Calculated properties

| crystal | space group | method | result |
|---|---|---|---|
| BaPdSb3 | Cmcm | r2SCAN+rVV10 | permittivity at 633 nm (ε1) -0.73; permittivity at 633 nm (ε2) 14 |
| Mg4Rh5Zn | P4/mmm | DFT (r2SCAN) | bulk modulus 138 GPa |
| MnAsS | P21/c | DFT (r2SCAN) | mean Bader basin volume (Mn) 11.6 Å³; mean Bader basin volume (As) 22.7 Å³; mean Bader basin volume (S) 22.7 Å³ |
| C35H24Cu2N2O14 | P-1 | r2SCAN+rVV10 | nearest neighbours (H–C) 1.08 Å; nearest neighbours (C–O) 1.16 Å; nearest neighbours (N–C) 1.33 Å; nearest neighbours (C–C) 1.39 Å; nearest neighbours (Cu–O) 1.96 Å |